Calculated properties

Compound	Symmetry	Theory	Remark	Hole effective mass m$_h$* harmonically averaged over directions [mₑ]
monoclinic NaAlSe$_2$O$_8$	C2/m	r2SCAN	doubtful	1.980